Simulation summary

Task: estimate the SevenNet-l3i5 (machine-learned potential) result for AsSbSeTe2 in C2 (remark: doubtful: it relaxed to a cell whose proportions differ from the given one's by over 8%).
Answer: heat of formation -0.06 eV atom⁻¹

Q: What does PET-OMat-S (machine-learned potential) give for BaAg2 in P6/mmm?
A: The heat of formation is -0.30 eV atom⁻¹.

Q: What does PET-OMat-S (machine-learned potential) give for Pb2CaNP in P4/mmm?
A: The heat of formation is 0.01 eV atom⁻¹.

Task: estimate the revTPSS result for Ba2SrRuO6 in Fm-3m (remark: doubtful: it includes the strain energy of another functional's geometry).
Answer: heat of formation -2.11 eV atom⁻¹

Task: estimate the r²SCAN result for Hg2STe in R3m.
Answer: heat of formation -0.15 eV atom⁻¹

Q: What does SevenNet-0+D3(BJ) (machine-learned potential) give for La2Y3ScS9 in P3m1?
A: The heat of formation is -2.14 eV atom⁻¹.

Q: What does HSE give for HfZrTi2O8 in P-42m?
A: The heat of formation is -3.33 eV atom⁻¹.

Q: What does PET-OMAD-S (machine-learned potential) give for InGaAl4N2P4 in Cm?
A: The heat of formation is -0.55 eV atom⁻¹.

Q: What does r²SCAN give for TlAlPo2 in I4/mcm?
A: The heat of formation is -0.37 eV atom⁻¹.

Task: estimate the r²SCAN+SOC result for Ta3Mo4 in I4/mmm (remark: doubtful: it includes the strain energy of another functional's geometry).
Answer: heat of formation -0.20 eV atom⁻¹

Q: What does LDA give for CuAu2Sn4 in R-3m (remark: doubtful: it includes the strain energy of another functional's geometry)?
A: The heat of formation is -0.05 eV atom⁻¹.

Q: What does GGA-PBEsol give for In2Ga2Sn3 in P-1?
A: The heat of formation is 0.03 eV atom⁻¹.

Task: estimate the GGA-PBEsol result for Ga5AlP2Sb4 in C2.
Answer: heat of formation -0.19 eV atom⁻¹

Task: estimate the MACE-MPA-0 (machine-learned potential) result for HgZnSi2O6 in P3m1.
Answer: heat of formation -1.53 eV atom⁻¹

Task: estimate the MACE-MPA-0 (machine-learned potential) result for Sr3IrO6 in Fm-3m.
Answer: heat of formation -2.11 eV atom⁻¹

Q: What does vdW-DF give for Cu2GeSSe2 in Cmc21 (remark: doubtful: it includes the strain energy of another functional's geometry)?
A: The heat of formation is -0.19 eV atom⁻¹.

Q: What does vdW-DF-cx give for CaLaNi4As4 in P4/mmm?
A: The heat of formation is -0.73 eV atom⁻¹.

Task: estimate the PET-OMat-S (machine-learned potential) result for CaZr2Mo in P4/mmm.
Answer: heat of formation 0.14 eV atom⁻¹

Task: estimate the GGA-PBEsol result for Rb2MoOCl5 in I4mm.
Answer: heat of formation -1.63 eV atom⁻¹

Q: What does GGA-PBEsol give for YInPbCl6 in P312?
A: The heat of formation is -1.61 eV atom⁻¹.

Q: What does PET-OMat-S (machine-learned potential) give for Li3NbS2Se2 in Cmm2?
A: The heat of formation is -1.09 eV atom⁻¹.

Task: estimate the SevenNet-l3i5 (machine-learned potential) result for LaLuCu2O6 in R32.
Answer: heat of formation -1.97 eV atom⁻¹

Task: estimate the PET-OMAD-S (machine-learned potential) result for Ta2NbSiC4 in P3m1.
Answer: heat of formation 0.05 eV atom⁻¹

Task: estimate the HSE result for HfZr3Sb2P2 in P3m1.
Answer: heat of formation -1.27 eV atom⁻¹

Q: What does vdW-DF-cx give for YRh4Si6 in I-42m (remark: doubtful: it includes the strain energy of another functional's geometry)?
A: The heat of formation is -0.72 eV atom⁻¹.

Q: What does GGA-PBEsol give for In3Se in R-3m?
A: The heat of formation is -0.20 eV atom⁻¹.

Task: estimate the SCAN+rVV10 result for Y4BiSb3 in Cmmm (remark: doubtful: it includes the strain energy of another functional's geometry).
Answer: heat of formation -1.25 eV atom⁻¹

Q: What does LDA give for ZrTaAu8 in Cmmm?
A: The heat of formation is -0.18 eV atom⁻¹.

Task: estimate the PET-MAD-S 1.6+D3(BJ) (machine-learned potential) result for cubic rubidium cadmium trifluoride in Pm-3m.
Answer: heat of formation -2.76 eV atom⁻¹

Q: What does GGA-PBEsol give for InSeO3H in P-1?
A: The heat of formation is -0.80 eV atom⁻¹.

Q: What does r²SCAN+rVV10 give for C6H18Si2Se in C2/c?
A: The heat of formation is -0.27 eV atom⁻¹.

Task: estimate the MACE-MPA-0 (machine-learned potential) result for MnFe4Co2Pd in P42/mmc.
Answer: heat of formation 0.08 eV atom⁻¹